First-principles data

Calculations on VBrCl (P3m1, No. 156) with rVV10 (remark: not the ground state) yield a lowest optical phonon frequency at Γ (imaginary shown as negative) of 150.6 cm-1.